GW (G0W0 from r²SCAN) run on monoclinic ordered InSe₀.₇₅S₀.₂₅ [Pm], free-standing 2D crystal, 1 layer finished: calculated band gap = 3.2 eV